Calculated properties

pyrite FeS₂ (#205), point defect V_Fe (q = 0), 24-atom supercell by GGA-PBE → net spin moment of the cell 2 μB, largest spin moment on one atom 0.299 μB
InGaAl₂N₄ (#6), point defect V_Al (q = 0) (site 2 of 2), 32-atom supercell by LAK → net spin moment of the cell 3 μB, largest spin moment on one atom 0.517 μB
W₂SSe₃ (#156), point defect Fe_W (next to 6 Se), 25% Fe substitution by rev-vdW-DF2 (remark: doubtful: the moment doesn't fit the electron count, so bands are partly filled on this k-mesh) → net spin moment of the cell 1.407 μB, largest spin moment on one atom 1.445 μB
AlPO₄ (#82), point defect Sn_Al, 1 out of 5 by GGA-PBEsol → net spin moment of the cell 1 μB, largest spin moment on one atom 0.337 μB
Al₄Se₃S (#156), point defect As_S, 25% As substitution by PBE+D3 (remark: doubtful) → net spin moment of the cell 0.997 μB
InAlO₃ (#148), point defect N_O, 1 out of 24 by LAK → net spin moment of the cell 1 μB, largest spin moment on one atom 0.570 μB
HfSn₂S₅Se, point defect P_S (site 3 of 5) in a sheet, 10% P substitution by GGA-PBE (remark: doubtful) → net spin moment of the cell 0.333 μB, largest spin moment on one atom 0.137 μB
Li2TaNbO6 (R3), neutral Li-on-Ta antisite, 40-atom cell by optB88-vdW → net spin moment of the cell 4 μB, largest spin moment on one atom 0.897 μB
WMo₃S₄Se₄ (#156), point defect V_Mo (q = 0) (site 1 of 3), 36-atom supercell by PBE+D3(BJ) (remark: doubtful) → net spin moment of the cell 0.159 μB, largest spin moment on one atom 0.055 μB
α-NaAlO2 (R-3m), neutral Na vacancy, under +1.2% of biaxial strain in the (0001) plane (on the ordered crystal's own axes), 28-atom cell by GGA-PBEsol → net spin moment of the cell 0.992 μB, largest spin moment on one atom 0.107 μB
BAs, point defect O_As in a sheet, 1 out of 16 by GGA-PBE (remark: doubtful) → net spin moment of the cell 0.999 μB
Cd2Mn3Te5 (Cm), Bi substituting for Mn (site 3 of 3), 1 in 9 by WC (remark: not the ground state) → net spin moment of the cell 39 μB, largest spin moment on one atom 4.732 μB
Al₃PAs₂ (#44), point defect V_As (q = 0), 30-atom supercell by GGA-PBE → net spin moment of the cell 1 μB, largest spin moment on one atom 0.059 μB
CuCrS2 (R3m), Co substituting for Cr, under +3% of biaxial strain in the (0001) plane, 25% Co by GGA-PBEsol (remark: doubtful: the moment doesn't fit the electron count, so bands are partly filled on this k-mesh) → net spin moment of the cell 8.533 μB, largest spin moment on one atom 2.769 μB
zinc-blende InSb (#216), point defect V_In (q = 0), 32-atom supercell by GGA-PBE (remark: doubtful) → net spin moment of the cell 0.018 μB, largest spin moment on one atom 0.000 μB
La₃GdPt₄Bi₄ (#215), point defect Ga_Pt, 1 out of 8 by GGA-PBE (remark: doubtful) → net spin moment of the cell 13.95 μB, largest spin moment on one atom 6.928 μB
Mg₃GaAlO₆ (#160), point defect N_O (site 4 of 6), 1 out of 24 by revPBE+D3(BJ) → net spin moment of the cell 1 μB, largest spin moment on one atom 0.847 μB
KBBF (KBe₂BO₃F₂), point defect V_K (q = 0), 36-atom supercell by GGA-PBEsol → net spin moment of the cell 0.999 μB, largest spin moment on one atom 0.076 μB
Ge₅SnN₈ (#6), point defect V_Ge (q = 0) (site 1 of 5), 28-atom supercell by AM05 → net spin moment of the cell 4 μB, largest spin moment on one atom 0.955 μB
InAl₃O₆ (#146), point defect Zr_Al (site 1 of 3), 1 out of 12 by RPBE (remark: doubtful) → net spin moment of the cell 0.363 μB, largest spin moment on one atom 0.035 μB
Ge3N4 (I-43d), C substituting for N, 6.25% C by SCAN → net spin moment of the cell 1 μB, largest spin moment on one atom 0.268 μB
Cd2SeTe (R3m), neutral Cd vacancy (next to 1 Se and 3 Te), 28-atom cell by r²SCAN (remark: doubtful: the moment doesn't fit the electron count, so bands are partly filled on this k-mesh) → net spin moment of the cell 0.748 μB, largest spin moment on one atom 0.117 μB
hexagonal La₂O₃, point defect Cuᵢ (q = 0), 30-atom supercell by GGA-PBEsol (remark: doubtful) → net spin moment of the cell 0.128 μB, largest spin moment on one atom 0.026 μB
LaCrAsS (P4/nmm), neutral As-on-Cr antisite, 32-atom cell by HSE → net spin moment of the cell 5.356 μB, largest spin moment on one atom 3.438 μB
BeZnSe₂ (#160), point defect V_Zn (q = 0), 28-atom supercell by r²SCAN (remark: doubtful) → net spin moment of the cell 0.154 μB, largest spin moment on one atom 0.060 μB
SnSiO₄ (#65), point defect N_O (4-fold site), 12.5% N substitution by PBEsol+D3(BJ) → net spin moment of the cell 1 μB, largest spin moment on one atom 0.315 μB
Pb2WMoO8 (C2), In substituting for Pb (site 1 of 2), 1 in 4 by r²SCAN → net spin moment of the cell 1 μB, largest spin moment on one atom 0.444 μB
KTaO3 (Pm-3m), neutral Ta vacancy, 40-atom cell by r²SCAN → net spin moment of the cell 5 μB, largest spin moment on one atom 0.541 μB
PtNi3 (Cmmm), Cu substituting for Ni (next to 8 Ni and 4 Pt), 16.7% Cu by GGA-PBEsol (remark: doubtful) → net spin moment of the cell 3.5 μB
Li3BS3 (Pnma), neutral Li vacancy (site 2 of 2), 28-atom cell by PBEsol+D3(BJ) (remark: doubtful: the moment doesn't fit the electron count, so bands are partly filled on this k-mesh) → net spin moment of the cell 0.842 μB, largest spin moment on one atom 0.255 μB
bütschliite K₂CaC₂O₆, point defect Sr_K, 1 out of 8 by GGA-PBE → net spin moment of the cell 1 μB, largest spin moment on one atom 0.033 μB
ZrSiC₂ (#186), point defect Ta_Zr, 1 out of 8 by HSE (remark: doubtful) → net spin moment of the cell 0.000 μB, largest spin moment on one atom 0.000 μB